Formula, Space group, Case, Theory, Remark, Result
a-Ta₂O₅ slab with 4.7 surface OH per nm², -, "reaction Ru(tmm)(CO)3 → Ru(tmm)(CO)2* + CO (Ru(tmm)(CO)3 = tricarbonyl(trimethylenemethane)ruthenium) at a full inhibitor layer of trimethoxy(propyl)silane (bound by Si(nPr)(OMe)3 + H* → SiC5H13O2* + CH4O; 1.6 per nm²), less one molecule per cell,, surface cell area 1.27 nm², p = 10 Pa", transition-state theory on r2SCAN+rVV10, not checked against measurements; an unconfirmed saddle; one patch of a glass that a learned potential made; the slab has a lower form; with estimated vibrations, "log10 of the net turnover frequency in s⁻¹ at 150 °C, neglecting competing reactions -12.5; log10 of the net turnover frequency in s⁻¹ at 250 °C, neglecting competing reactions -10.3; log10 of the net turnover frequency in s⁻¹ at 350 °C, neglecting competing reactions -8.7"
W_Pd defect 4.5 Å below the Pd(111) surface, -, -, RPBE on rescaled rev-vdW-DF2 geometries, the same calculation in rev-vdW-DF2 missed its lab check on pure metals, formation energy of substitutional W on the Pd site (referenced to the elemental solids) -1.29 eV
amorphous gallium-zinc oxide (1:1 Ga:Zn), -, "O atom (bonded to 4 Zn; 3.04 Å from the defect) at an O vacancy holding one H (charge +1; as H on metal; the missing O was bonded to 2 Ga and 2 Zn; nearest metals Zn at 1.8 Å, Zn at 2.0 Å, Ga at 2.5 Å, Zn at 3.0 Å and Ga at 3.0 Å)", HSE06 on r2SCAN geometries, such values missed their lab check; a learned potential made the glass, NQCC C_Q for ¹⁷O -0.66 MHz
a shorted capacitor of polar (Pca21) Hf0.5Zr0.5O2 (111) between Ru(0001) electrodes, -, "6 cation planes thick, ordered alloy, hcp Ru strained to fit the film, abrupt single-domain model, polarization counted from cubic fluorite, with 1 O removed for each outermost cation at its top interface, polarized away from the top interface", PBEsol on r2SCAN+rVV10 geometries, not checked against measurements; includes any change in the interface's reconstruction, "formation energy of the O-deficient interface from the stoichiometric one, referenced to O₂ at 0 K without correction 3.87 eV per O removed"
Pd₂Zn, "Pnma, #62", r2SCAN-optimized geometry with lattice parameters b < a < c, PBEsol, -, "specific Sharvin conductance, (111) plane 0.434 ×10¹⁵ S/m²"
adsorbate-free Co (0001) facet, -, "surface Co atom (bonded to 9 Co, and to C of the adsorbate; 0.1 Å above the adsorbate-free surface's top heavy atom) beside reacted MgCp2 (split into C5H5Mg (on Co) and C5H5 (on Co)), surface coverage 1.19 nm⁻²", PBEsol ΔSCF on r2SCAN+rVV10 geometries, "its lab check passed, but had no case like this; other products may be lower; about the mean of a spin-split line", Co 2p3/2 BE shift from the substrate signal -0.13 eV
bond-breaking step NH₃* → NH₂* + hydrogen adatom on ruthenium (0001) with a preadsorbed NH density of 5.9 nm⁻², -, supercell area of 1.02 nm², harmonic transition-state theory on r2SCAN+rVV10//rev-vdW-DF2, the same calculation in rev-vdW-DF2 missed its lab check on clean surfaces' barriers, "log10(k1/s⁻¹), forward step, T = 200 °C 2.1; log10(k1/s⁻¹), forward step, T = 300 °C 4.1; log10(k1/s⁻¹), forward step, T = 400 °C 5.4"
4-atom Mo nanocluster on the hydroxylated α-Al₂O₃(0001) surface carrying 15.3 bridging OH per nm², -, "lowest-energy isomer identified, without surface reaction", rev-vdW-DF2, the same calculation in r2SCAN+rVV10 missed its lab check; rests on an intact structure that is metastable against reacting with the surface, "average adatom–adatom binding energy per atom of the cluster, isolated-adatom reference (positive = attractive) 2.88 eV; energy cost of splitting off one atom as an isolated adatom 3.95 eV"
the reaction Rh(hfac)(CO)2(g) + 1/2 Al(CH3)3(g) → Rh(s) + 1/2 Al(hfac)(CH3)2(g) + 1/2 Hhfac(g) + 1/4 C2H4(g) + 2 CO(g), -, "Hhfac: hexafluoroacetylacetone (enol), hfac: hexafluoroacetylacetonate", r2SCAN+rVV10//rev-vdW-DF2, "this method missed its lab check, putting depositions too far uphill", reaction energy (electronic) 0.55 eV; Gibbs free energy of reaction at 200 °C and 1 bar partial pressure of each gas -0.70 eV; Gibbs free energy of reaction at 300 °C and 1 bar partial pressure of each gas -0.94 eV; Gibbs free energy of reaction at 400 °C and 1 bar partial pressure of each gas -1.17 eV
wurtzite GaN, P63mc, "Ru on Ga's site, net spin 1 μB at charge +2 and 0 μB at charge +1", HISS, "from an extrapolated curve; such barriers missed their lab check, and real ones can be far lower", "classical hole-capture energy barrier from the crossing of the configuration-coordinate curves, initial charge +1 0.00 eV"
a-SiO₂ slab with 4.1 surface OH per nm², -, "reaction O-H* + Ru(tmm)(CO)3 → O-Ru(CO)3(tmm·H)* (Ru(tmm)(CO)3 = tricarbonyl(trimethylenemethane)ruthenium) at a full inhibitor layer of trimethoxy(propyl)silane (bound by Si(nPr)(OMe)3 + H* → SiC5H13O2* + CH4O; 2.8 per nm²), less one molecule per cell,, surface cell area 1.45 nm²", r2SCAN+rVV10, an unconfirmed saddle; one patch of a glass that a learned potential made; the slab has a lower form, r‡(H–C) for the reacting atoms 1.51 Å; r‡(Ru–O) for the reacting atoms 2.23 Å; r‡(O–H) for the reacting atoms 1.14 Å; r‡(Ru–C) for the reacting atoms 3.35 Å
low-density amorphous InGaZnO₄ (5.24 g/cm³), -, "O atom (bonded to 2 In and 2 Zn at 1.98 to 2.27 Å), defect-free, melt-quenched sample 8", HSE06 on r2SCAN geometries, such values missed their lab check; a learned potential made the glass, NQCC C_Q for ¹⁷O -1.91 MHz
the gas-phase dissociative electron attachment e⁻ + Si(OH)(OEt) → Si(OH)⁻ + OEt, -, -, B2GP-PLYP-D3(BJ)//ωB97X-D3(BJ), not checked against measurements; a structure keeps a stray imaginary mode, "Eth (thermochemical, 0 K) 4.46 eV"
"Si(100)-(2×1), with one H on each dimer atom", -, "N atom (in C6H18N3Ti; bonded to 2 C and Ti; one of 3 alike) of the adsorbed product of the step Si-H* + Ti(NMe2)4 → Si-Ti(NMe2)3* + HNMe2, coverage 0.85 per nm²", PBEsol ΔSCF on r2SCAN+rVV10 geometries, not checked against measurements; the product may have lower forms, N 1s core-level shift with respect to N bound to 2 C and Ti in gaseous Ti(NMe2)4 0.13 eV
C dangling bond (backed by three Si) with added OH near the interface of SiO2 on the polar faces of 4H-SiC, -, "at a depth of 1.0 Å in 4H-SiC, measured from interface 2 between its C face (000-1) and SiO₂", HSE06, "one site in one model; the site was built around H, so may be tight; a lower structure may be missing; not checked against measurements", "binding energy with respect to a gas-phase OH radical, positive when bound, with charge q = 0 before and after 3.00 eV; binding energy (positive if bound) relative to a free OH radical (Fermi level at the VBM of 4H-SiC) 3.00 eV; binding energy (positive if bound) relative to a free OH radical (Fermi level at mid-gap of 4H-SiC) 3.00 eV; binding energy (positive if bound) relative to a free OH radical (Fermi level at the CBM of 4H-SiC) 1.63 eV"
adsorbate-free Mo (110) facet, -, "surface Mo atom (bonded to 10 Mo, and to O and N of the adsorbate; level with the adsorbate-free surface's top heavy atom) beside intact adsorbed NO, surface coverage 0.89 nm⁻²", r2SCAN on r2SCAN+rVV10 geometries, -, "ground-state Bader charge of Mo 0.41 e; final-state partial charge on Mo from Bader analysis, including the charge of the core hole -0.03 e"
AsNiTi, "Pnma, #62", r2SCAN-optimized geometry with lattice parameters b < a < c, LAK, -, average carrier speed at the Fermi level 2.07 ×10⁵ m/s
amorphous InGaZnO_x (In/Ga/Zn molar ratio 1/1/4), -, "In atom (neighbours O at 2.06, 2.06, 2.07, 2.08 and 2.58 Å; nearest metal Zn at 3.00 Å; 3.68 Å from the defect) at an O vacancy holding two H (charge +1; as two H on metals; the missing O was bonded to 1 In and 3 Zn; nearest metals Zn at 1.8 Å, Zn at 1.9 Å, Zn at 2.1 Å, In at 2.6 Å and Ga at 3.2 Å)", r2SCAN, a learned potential made the glass; this method's Ga and In couplings were 30 to 70% too small in two measured radicals; the isotropic part lacks core polarization; this form is never the stable one in HSE06, isotropic ¹¹⁵In HFCC -29.1 MHz; ¹¹⁵In hyperfine coupling tensor principal component (smallest in magnitude) -26.6 MHz; intermediate-magnitude principal value of the ¹¹⁵In hyperfine tensor -29.9 MHz; principal ¹¹⁵In hyperfine coupling constant of greatest magnitude -30.8 MHz
"2×1-reconstructed Si(001), otherwise H-terminated", -, "reaction Si2H6(g) → SiH3* + SiH3* (dissociative adsorption; SiH3 goes to the Si atom and SiH3 to the Sn atom) at the two atoms of one dimer (bare Si and bare Sn), 2.36 nm² supercell", rev-vdW-DF2//r2SCAN+rVV10, r2SCAN+rVV10 missed its lab check on barriers; one fragment hasn't reached its own site; other bonds change too, activation energy of the reverse reaction 0.35 eV
interstitial Cs in organosilicate glass (SiCOH) with CH₂ making up a quarter of the inter-silicon bridges, -, "charge q = +1, average of all cells", r2SCAN, not checked against measurements; the glass is a bond-switching model; a lower path may be missing, overall barrier to travel 10 Å from the most stable position 1.49 eV
amorphous indium-gallium oxide (3:1 In:Ga), -, "O atom (neighbours Ga at 1.90 Å (which has 5 O), In at 2.10 Å (5 O), In at 2.20 Å (6 O), In at 2.32 Å (6 O)), undefected host, quenched structure no. 3, broadening width 1 eV, energies corrected to reproduce the experimental peak in ZnO", r2SCAN with a full core hole, not checked against measurements; a learned potential made the glass, "O K-edge XANES peak height (absolute cross section, peak 1 of 2) 1.11 Mb; σ_peak (O K-edge, 2nd of 2 peaks) 0.83 Mb"
gaseous ZnCl2(OMe2), -, name: dichloro(dimethyl ether)zinc, r2SCAN-D4//ωB97X-D3(BJ), not checked against measurements, vertical IE 10.06 eV; adiabatic IP 9.85 eV; adiabatic EA (anion relaxes to weakly associated fragments) 0.73 eV; VDE (anion optimizes to a loose complex of fragments) 2.72 eV
"bare CoSi2(111), ending in a Si-Co-Si trilayer", -, "surface Si atom (bonded to 3 Co and 3 Si, and to C of the adsorbate; level with the adsorbate-free surface's top heavy atom; one of 2 alike) beside reacted AlMe3 (split into CH3Al (on Co and Si) and 2 × CH3 (on Si)), coverage 0.91 per nm²", PBEsol ΔSCF on r2SCAN+rVV10 geometries, "its lab check passed, but had no case like this; other products may be lower", Si 2p3/2 XPS peak position on a Fermi-referenced binding-energy scale calibrated with one measured line 99.31 eV; Si 2p3/2 BE shift from the substrate signal -0.27 eV
the aqueous cleavage of the B-N bond of B(OH)2-NHBH2 (a cluster model of boron nitride) by HF, -, "3 further explicit waters, etchant at 1 mol/L, associative path", ωB97M-V/SMD//B3LYP-D4, this method missed its lab check, "gas-phase electronic energy component of the Gibbs free energy of activation at 25 °C 9.8 kJ/mol; ΔΔG‡_solv (continuum model, 25 °C) 7.6 kJ/mol; vibrational zero-point term in the activation Gibbs energy at T = 25 °C 0.4 kJ/mol; thermal enthalpy contribution to ΔG‡ at 25 °C -1.7 kJ/mol; −TΔ‡S (25 °C) 52.8 kJ/mol"
bare TiN(100), -, "tetrakis(dimethylamido)hafnium adsorbed on a full inhibitor layer of acetic acid (bound by AcOH → C2H3O2* + ½ H2; 5.6 per nm²), less one molecule per cell,, 1.78 nm² cell", r2SCAN+rVV10, not checked against measurements; its electronic state is in doubt, "adsorption energy of the intact molecule, negative when bound -1.22 eV"
gaseous Ni(EtCp)(OH), -, name: (ethylcyclopentadienyl)(hydroxo)nickel, ωB97X-D3(BJ), -, zero-point energy 4.191 eV
dissociation of ReBr₅⁻ into ReBr₄⁻ and Br in the gas phase, -, -, ωB97M-V//ωB97X-D3(BJ), not checked against measurements; far from the other functionals, fragmentation energy at 0 K 2.25 eV
iPrOH adsorbed on a free monolayer of MoS2, -, "intact molecule, surface coverage 0.72 nm^-2", r2SCAN+rVV10, -, nearest nonbonded approach of adsorbate H to surface S 2.81 Å
gaseous CuCl(OH)⁻, -, "singlet, anion of: chloro(hydroxo)copper", ωB97X-D3(BJ), -, distance between Cu and Cl 2.150 Å; distance between Cu and O 1.844 Å; Cl-Cu-O bond angle 178 deg
4H-CSi, "P6₃mc, #186", "Si-site P next to C-site O, 4H polytype, charge +2, spin 1/2, on the hexagonal site of C and the quasi-cubic site of Si, about Cs symmetry, nucleus: P with 3 C at 1.78 to 1.79 Å, part of the defect and with the most spin", DD-PBE0 on HSE06 geometries, the isotropic part lacks core polarization, isotropic component of the phosphorus-31 hyperfine tensor 805 MHz; ³¹P dipolar HFC A_dip (A∥ = A_iso + 2A_dip) 211 MHz
amorphous indium-gallium oxide (2:1 In:Ga), -, "O atom (bonded to 1 In and 2 Ga; 3.31 Å from the defect) at an O vacancy (charge +2; the missing O was bonded to 2 In and 2 Ga; nearest metals Ga at 2.2 Å, In at 2.6 Å, In at 2.7 Å, Ga at 2.7 Å and Ga at 3.4 Å)", LAK on r2SCAN geometries, such values missed their lab check; a learned potential made the glass, NQCC C_Q for ¹⁷O 3.88 MHz
gaseous BiI3, -, name: bismuth triiodide, ωB97X-D3(BJ), -, Bi Hirshfeld charge 0.41 e; Hirshfeld net atomic charge on each iodine -0.14 e